Simulation summary

| crystal | symmetry | system | method | result |
|---|---|---|---|---|
| CaScCuSe3 | P21/m | - | DFT (PBEsol) | Debye temperature derived from elastic moduli 287.6 K |
| Tl2Pb2Se3 | C2/m | (110) face, 4.1 Å thick film | HSE06 hybrid DFT | average nearest-neighbor distance 2.824 Å; z_max − z_min of the slab's atomic positions 2.343 Å; minimum atomic pair distance r_min 2.763 Å |